Formula, Case, Method, Remark, Result
(2×1)-reconstructed Ge(100) surface with each dimer atom capped by one Cl, "surface Ge atom (bonded to 3 Ge, and to N of the adsorbate; 1.8 Å below the adsorbate-free surface's top heavy atom) beside reacted Hf(NMe2)4 (turned into C8H24ClHfN4 (with Cl from the slab, on Ge)), areal coverage of 0.78 per square nanometer", r2SCAN on r2SCAN+rVV10 geometries, "other products may be lower; less sure, as electrons probably drifted into a level that the hole pulls down", "final-state Bader charge of Ge, including the core-hole charge 0.30 e"
[Au(C2H8N2)(OH)(H2O)]²⁺ in aqueous solution, "square planar, singlet, ligand bound by 2 amine N; ligand, in any protonation state: ethylenediamine", B3LYP-D4/C-PCM with 12 explicit outer waters, -, average bond distance between Au and the amine N of the ligand 2.042 angstrom; d_avg(Au–OH) 1.998 angstrom; average Au–OH₂ bond length 2.047 angstrom; count of donated hydrogen bonds to outer-sphere water 7; count of accepted hydrogen bonds from outer-sphere water 2
amorphous Ga2O3, "Ga atom (with a share of the trapped electrons; neighbours O at 1.87, 1.96 and 2.02 Å; nearest metal Ga at 2.53 Å; 5.79 Å from the defect) at interstitial H (charge -1; as a hydroxyl; nearest metals Ga at 2.5 Å, Ga at 2.5 Å, Ga at 2.7 Å, Ga at 2.9 Å and Ga at 3.1 Å)", DFT (r2SCAN), a learned potential made the glass; metals trap two of the electrons, defect-induced increase in the s-electron population of the atom's sphere 0.18
amorphous Ga-Zn-O with Ga:Zn = 1:1, "O atom (bonded to 2 Ga and 1 Zn at 1.81 to 1.93 Å), non-defective cell, melt-quench realization 5", HSE06 on r2SCAN geometries, such values missed their lab check; a learned potential made the glass, ¹⁷O quadrupolar coupling constant C_Q 5.69 MHz